crystal, case, functional, mean atomic volume [A^3/atom]
D03 Fe3Ni, at a pressure of 3 GPa, EAM (force field), 11.5